formula	symmetry	method	result
Li2GaBS4	I-4, No. 82	r2SCAN meta-GGA	volumetric mass density 2.65 g/cm^3; E_hull (compound itself excluded from the hull) 16 meV per atom; atomisation energy per atom 4.03 eV atom⁻¹
InSnTe2	R-3m	r²SCAN+rVV10	V/N 30.6 Å³ per atom
K4Hf5O12	P-3m1, No. 164	r2SCAN meta-GGA	ε_STH − ε_VBM 1.60 eV; STH binding energy 0.51 eV; O-site self-trapped hole (STH) level above the valence band edge 1.60 eV
Cu2Au	Cmcm	r2SCAN meta-GGA	volumetric mass density 13.22 g/cm^3; E_hull (compound itself excluded from the hull) 5 meV per atom; atomisation energy per atom 3.78 eV atom⁻¹; density of states at the Fermi level 0.29 per eV per atom
Ge11CN16	Pm, No. 6	r²SCANh	V/N 11.6 Å³ per atom
Sc2Co	I4/mcm, No. 140	r²SCAN+rVV10	net magnetization 0.00 Bohr magnetons per atom
LuAsO4	I41/amd	HSE06 hybrid DFT	net magnetization 0.00 Bohr magnetons per atom
InMoS2	P-6m2	r2SCAN meta-GGA	net magnetization 0.00 Bohr magnetons per atom